DFT results

At the r2SCAN level, antiperovskite SrPt₃P shows a magnetization M of 0.00 μB per atom.
At the r2SCAN level, VMnB₂ [Amm2, no. 38] shows a magnetization M of 0.53 μB per atom.
According to r2SCAN, filled skutterudite LaRu₄As₁₂ has a magnetization M of 0.00 μB per atom.
According to r2SCAN, MoBeB [Pnma, no. 62] has a magnetization M of 0.00 μB per atom.
At the HSE06 level, Lu2AuO2F3 [R-3m] shows a magnetization M of 0.00 μB per atom.
At the r²SCAN+rVV10 level, Na₂YbCdSb₂ [Pmc2₁, no. 26] shows a magnetization M of 0.00 μB per atom.
According to r²SCAN+rVV10, Rb₃Li₂I₅ [Imm2, no. 44] has a magnetization M of 0.00 μB per atom.
At the PBE level, KScO₂ [R3̄m, no. 166] shows a magnetization M of 0.00 μB per atom.
According to PBE, ZrGe₂ [Cmcm, no. 63] has a magnetization M of 0.00 μB per atom.
According to PBE, BaCrI4 [I41md] has a magnetization M of 0.67 μB per atom.
According to r²SCAN+U, AgVCl₃ [R3̄, no. 148] (remark: the magnetic order is undecided) has a magnetization M of 0.60 μB per atom.
According to r²SCAN+rVV10, Cs₂CdI₄ [Fd3̄m, no. 227] has a magnetization M of 0.00 μB per atom.
At the r²SCAN+rVV10 level, TlMnCrO₄ [P1, no. 1] (remark: the magnetic order is undecided) shows a magnetization M of 0.29 μB per atom.
According to r²SCAN+rVV10, MnCrTe₂Br [Pnma, no. 62] has a magnetization M of 1.60 μB per atom.
According to r2SCAN, Lu₂ReRu₃Al₂ [Pn3̄m, no. 224] has a magnetization M of 0.08 μB per atom.
At the r2SCAN level, KNaAg₂(CO₃)₂ [Cm, no. 8] shows a magnetization M of 0.00 μB per atom.